| crystal | space group | method | valence spin splitting [meV] | valence spin splitting coefficient α [eV Å] | conduction spin splitting [meV] | conduction spin splitting coefficient α [eV Å] |
|---|---|---|---|---|---|---|
| CeCdCl6 | C2/m | r2SCAN + SOC | 0.00 | 0.00 | 0.00 | 0.00 |